Calculated properties

Cd5ZnSe5Te (space group Pmm2), Cd-site In (site 5 of 5), substitution level 1/10 | DFT-PBEsol (remark: doubtful) | net μ_spin per cell 0.228 μ_B | max. atomic spin moment ms 0.045 μ_B
NbGaF6 (space group Fm-3m), (001) surface, 9.0 Å film | DFT (LDA) | E_vac − E_CBM 4.43 eV